Calculated properties

## InGaZnO4 (amorphous, low density, 5.24 g/cm³), O atom (bonded to 2 In and 1 Ga at 1.84 to 2.14 Å), pristine structure from quench run 1
LAK on r2SCAN geometries results
remark: such values missed their lab check; a learned potential made the glass; the sign means little, as η is near 1
¹⁷O QCC (C_Q): 4.09 MHz